Simulation summary

crystal	space group	theory	result
MoRhCu	Imm2, no. 44	r2SCAN	Mo-site V_zz 1.50 ×10²¹ V/m²; electric field gradient asymmetry η at the molybdenum nucleus 0.73; absolute value of the nuclear quadrupole coupling constant of molybdenum 0.798 MHz; highest NQR transition frequency for Mo 0.221 MHz; Rh-site V_zz -5.25 ×10²¹ V/m²; electric field gradient asymmetry η at the rhodium nucleus 0.12
Mn₂VO₄	P1, no. 1	r2SCAN+U	magnetization 0.51 T
Li2SrPuCl8	P2/m	r2SCAN+rVV10	density-of-states mass of conduction electrons 8.6 m_0; effective density of states in the conduction band at 300 K 6.4e+20 cm^-3; energy distance to the next-lowest conduction band with the same spin orientation 0.00 eV; separation between the spin-up and spin-down conduction band minima 1.19 eV; m_h* 4.5 m_0; m*_DOS,h 3.9 m_0
KAg₂ReBr₈	P1̄, no. 2	r2SCAN+rVV10	magnitude of the spin contribution to the rhenium magnetic moment in the presence of SOC 1.82 μ_B
Ag₂ZnGa₆	C2/m, no. 12	r2SCAN	mean atoms-in-molecules (AIM) basin volume for Ag 20.1 Å^3; mean atoms-in-molecules (AIM) basin volume for Zn 14.2 Å^3; mean atoms-in-molecules (AIM) basin volume for Ga 17.5 Å^3
Ag₂ScInO₄	P3̄m1, no. 164	r2SCAN shifted to the HSE06 gap	computed onset energy in excess of the band gap E_g 1.75 eV; direct optical absorption onset E_onset at 10 μm⁻¹ 4.51 eV; α at 589 nm (direct transitions only) 0.00 per μm; maximum theoretical PV efficiency for a 0.5-micrometer-thick absorber (direct absorption only) 0.5 %
Hf₃V₂Al₆	Pmmn, no. 59	r2SCAN	average volume per atom 17.2 Å3/atom
CaIn₂HfO₆	R3, no. 146	HSE06	computed VBM–CBM gap 4.17 eV
NaCuGa₂Se₄	I4̄, no. 82	r2SCAN shifted to the HSE06 gap	computed onset energy in excess of the band gap E_g 0.13 eV; direct optical absorption onset E_onset at 10 μm⁻¹ 2.77 eV; α at 589 nm (direct transitions only) 3.1 per μm; maximum theoretical PV efficiency for a 0.5-micrometer-thick absorber (direct absorption only) 23.4 %
BaBiAsO6	P312	r2SCAN	minimum As–O interatomic distance 1.86 Å; minimum Bi–O interatomic distance 2.11 Å; minimum Ba–O interatomic distance 2.71 Å
NH₄CH₂NS₂	Pca2₁, no. 29	r2SCAN+rVV10	C 2p orbital occupancy per atom 2.0; mean energy of the filled carbon 2p states measured from the valence band edge -5.26 eV; H 1s orbital occupancy per atom 0.5; mean energy of the filled hydrogen 1s states measured from the valence band edge -8.40 eV; N 2p orbital occupancy per atom 4.0; mean energy of the filled nitrogen 2p states measured from the valence band edge -7.56 eV
HfSeS	P3m1, no. 156	r2SCAN+rVV10	Hf 5d orbital occupancy per atom 2.6; Se 4p orbital occupancy per atom 4.5; mean energy of the filled selenium 4p states measured from the valence band edge -2.31 eV; S 3p orbital occupancy per atom 4.6; mean energy of the filled sulfur 3p states measured from the valence band edge -3.01 eV
Ba4LuIr3O12	R-3m	r2SCAN	Lu-site V_zz 2.00 ×10²¹ V/m²; electric field gradient asymmetry η at the lutetium nucleus 0.06; absolute value of the nuclear quadrupole coupling constant of lutetium 169 MHz; highest NQR transition frequency for Lu 36.2 MHz
MnGaNbO₆	P4₂nm, no. 102	r2SCAN+U	average volume per atom 10.3 Å3/atom
Na₃Ni₂CoO₆	C2/m, no. 12	r2SCAN+U	computed VBM–CBM gap 0.10 eV
KLiSb₂Se₄	Cmcm, no. 63	r2SCAN+rVV10	K-site V_zz 0.81 ×10²¹ V/m²; electric field gradient asymmetry η at the potassium nucleus 0.21; absolute value of the nuclear quadrupole coupling constant of potassium 1.18 MHz; highest NQR transition frequency for K 0.593 MHz; Li-site V_zz -0.093 ×10²¹ V/m²; electric field gradient asymmetry η at the lithium nucleus 0.95